First-principles data

According to optB88-vdW, AgNi2Ga in P4/mmm has a formation energy from the elements of -0.05 eV per atom.
At the r2SCANh+SOC level, NaZn2GaO4 in I-42m shows a volume of 12.1 A^3/atom.
According to HSE06, MgAl in Pm-3m has a volume of 19.2 A^3/atom.
According to LDA, Sr2Sn4TeS5 in C2 (remark: doubtful: the cell and its end members may not have kept one structure) has a mixing enthalpy with respect to Immm SrSn2Te3 and Immm SrSn2S3 of 24.58 meV atom⁻¹.
At the GGA-PBEsol level, LaGaCO in R-3m shows a formation energy from the elements of -1.20 eV per atom.
According to LDA (VWN), PtPd2 in Cmcm (-3% uniaxial strain along [001]) has a calculated energy band gap of 0.00 eV.
At the rev-vdW-DF2 level, Mo2Si2C in P63/mmc shows a density of states within about 0.2 eV of the Fermi energy of 0.464 states/eV per atom.
According to SevenNet-0 (machine-learned potential), WPt5 in P-62m (+1% uniaxial strain along [1-100]) has a volume of 15.7 A^3/atom.
According to GGA-PBEsol, Pb2AlTaO6 in Pmm2 has a formation energy from the elements of -2.27 eV per atom.
According to AM05, ZrTi2CuIn2 in I4/mmm has a density of states within about 0.4 eV of the Fermi energy of 0.989 states/eV per atom.
At the LAK level, NbNi2 in P6/mmm shows a formation energy from the elements of -0.02 eV per atom.
At the mBEEF level, Sn2GeSi2 in R-3m (+1.6% biaxial strain in the (0001) plane) shows a density of states within about 0.2 eV of the Fermi energy of 0.063 states/eV per atom.